crystal, symmetry, method, result
Hf3B, "P42/n, No. 86", r2SCAN, calculated bandgap energy 0.0 eV
Ta3N4, P21/m, r2SCAN, net magnetization 0.0 μ_B/atom